inward diffusion of C at the TiN(100) surface, C coverage 1.4 atoms/nm², from the most stable surface site to the most stable subsurface site up to 2.15 Å deep
functional: rev-vdW-DF2 + harmonic transition-state theory
remark: not checked against measurements; run without spin, though it may be magnetic
rate constant at 200 °C expressed as log₁₀(k/s⁻¹): 9.0
rate constant at 300 °C expressed as log₁₀(k/s⁻¹): 9.6
rate constant at 400 °C expressed as log₁₀(k/s⁻¹): 10.1

ZrC in Fm-3m, no. 225, vacancy-mediated migration of Re, substitutional on the Zr site, paired with V_Zr
functional: RPBE on r2SCAN geometries
remark: not checked against measurements; a lower path may be missing; activation energies built on it missed their lab check
migration barrier in all three dimensions: 4.97 eV
maximum saddle-point energy of the dopant-moving jumps, with the lowest dopant–vacancy pair as zero: 4.97 eV